Simulation summary

BEEF-vdW gives Ti incorporated on the Nb sublattice in Ta2NbW5 (P-4m2) (on 1 of 4 sublattice sites) a density of states within about 0.4 eV of the Fermi level of 0.627 states/eV per atom.

r²SCAN gives Hf incorporated on the Mo sublattice in Ti2Mo2Rh (I4/mmm) (on 1 of 10 sublattice sites) a density of states within about 0.4 eV of the Fermi level of 0.562 states/eV per atom.

HSE06 predicts that Ti substituting for Ta (site 2 of 2) in HfTaNbC3 (P4mm) (1 in 8) has a density of states within about 0.4 eV of the Fermi level of 0.242 states/eV per atom.

BEEF-vdW gives Mo2Co2IrSi4 (Cm) a density of states within about 0.4 eV of the Fermi level of 0.611 states/eV per atom.

r²SCAN gives HfZr4N4 (I4/m) a density of states within about 0.4 eV of the Fermi level of 0.390 states/eV per atom.

SOGGA predicts that a neutral Cu vacancy (site 2 of 2) in YCuAl2 (C2/m) (36-atom supercell) has a density of states within about 0.4 eV of the Fermi level of 0.560 states/eV per atom.

PBEsol gives Hf incorporated on the Zr sublattice (14-fold site) in Zr3Sb4 (I4/mmm) (on 1 of 15 sublattice sites) a density of states within about 0.4 eV of the Fermi level of 0.525 states/eV per atom.

PBEsol gives Ti6CSb (R-3) a density of states within about 0.4 eV of the Fermi level of 0.863 states/eV per atom.

r²SCAN predicts that B incorporated on the C sublattice (next to 1 Nb and 5 Ti) in Ti3Nb2C4 (C2/m) (on 1 of 12 sublattice sites) has a density of states within about 0.4 eV of the Fermi level of 0.330 states/eV per atom.

PBEsol predicts that W incorporated on the Mo sublattice (site 2 of 3) in Mo5Ir4Rh (P4/mmm) (dopant: W, 10%) has a density of states within about 0.4 eV of the Fermi level of 0.626 states/eV per atom.

SOGGA gives Cu substituting for Zn in ZnV2O4 (I41/amd) (1 in 4) (remark: not the ground state) a density of states within about 0.4 eV of the Fermi level of 0.683 states/eV per atom, a spin polarisation near the Fermi level of 77.61 %, a net spin moment of the cell of 14.51 μB and a largest spin moment on one atom of 1.650 μB.

r²SCAN gives Cu4Sn3SiP8 (C2) a density of states within about 0.4 eV of the Fermi level of 0.443 states/eV per atom.

r²SCAN predicts that TiTaSn4 (I4/mcm) has a density of states within about 0.4 eV of the Fermi level of 0.566 states/eV per atom.

r²SCAN gives W incorporated on the Ca sublattice in SrCaGaSi (Amm2) (on 1 of 7 sublattice sites) a density of states within about 0.4 eV of the Fermi level of 0.484 states/eV per atom.

mBEEF predicts that a neutral Rh vacancy (site 3 of 3) in Sr3Rh8B6 (Fmmm) (34-atom supercell) has a density of states within about 0.4 eV of the Fermi level of 0.259 states/eV per atom.

MS-B86bl gives Au4Zn3In (P4/mmm) a density of states within about 0.4 eV of the Fermi level of 0.238 states/eV per atom.

WC gives La4SbTe7 (P-4m2) (remark: doubtful) a density of states within about 0.4 eV of the Fermi level of 0.214 states/eV per atom.

r2SCAN+SOC gives neutral Zn on the Nb site in NbZn2Ga (P4/mmm) (32-atom supercell) a density of states within about 0.4 eV of the Fermi level of 0.259 states/eV per atom.

HSE06 gives Nb5V2CN6 (P3m1) a density of states within about 0.4 eV of the Fermi level of 0.201 states/eV per atom.

HSE06 predicts that Bi incorporated on the Sb sublattice (10-fold site) in Au7Sb3 (C2/m) (dopant: Bi, 16.7%) has a density of states within about 0.4 eV of the Fermi level of 0.302 states/eV per atom.

HSE06 predicts that Ni3N (P6322) has a density of states within about 0.4 eV of the Fermi level of 0.371 states/eV per atom.

EV93 gives neutral Ta on the Nb site in Ta3NbC2N2 (P-6m2) (32-atom supercell) a density of states within about 0.4 eV of the Fermi level of 0.512 states/eV per atom.

PBEsol predicts that neutral Rh on the Mg site in MgTiRh4Zn2 (P4/mmm) (32-atom supercell) has a density of states within about 0.4 eV of the Fermi level of 0.534 states/eV per atom.

r²SCAN predicts that a neutral N vacancy (site 1 of 6) in HfZr4NbN6 (P3m1) (36-atom supercell) has a density of states within about 0.4 eV of the Fermi level of 0.339 states/eV per atom.

r2SCAN+SOC gives neutral Ge on the P site in La6GeP2Te3 (P-1) (36-atom supercell) a density of states within about 0.4 eV of the Fermi level of 0.344 states/eV per atom.

rev-vdW-DF2 gives Cd incorporated on the Ta sublattice in 2H-tantalum disulfide (on 1 of 8 sublattice sites) (remark: doubtful: the cells may differ in a second way, such as a distortion that only some of them made, so their differences needn't come from the stated change) a density of states within about 0.4 eV of the Fermi level of 0.568 states/eV per atom.

r2SCAN+SOC predicts that Zr incorporated on the Hf sublattice in HfNb3V2N6 (P3m1) (on 1 of 4 sublattice sites) has a density of states within about 0.4 eV of the Fermi level of 0.312 states/eV per atom.

HISS gives Nb incorporated on the Hf sublattice in Hf2MnPd9 (P4/mmm) (on 1 of 4 sublattice sites) a density of states within about 0.4 eV of the Fermi level of 0.173 states/eV per atom, a spin polarisation near the Fermi level of 7.85 %, a net spin moment of the cell of 9.27 μB and a largest spin moment on one atom of 4.607 μB.

mBEEF predicts that LuRh2 Laves phase has a density of states within about 0.4 eV of the Fermi level of 0.697 states/eV per atom.

vdW-DF3-opt2 predicts that Ge incorporated on the Ir sublattice in A15 V3Ir (on 1 of 8 sublattice sites) has a density of states within about 0.4 eV of the Fermi level of 0.879 states/eV per atom.

r2SCAN+SOC gives Ti6VRh5 (Cmmm) a density of states within about 0.4 eV of the Fermi level of 0.848 states/eV per atom.

HSE06 gives LaZrN2 (R-3m) a density of states within about 0.4 eV of the Fermi level of 0.232 states/eV per atom.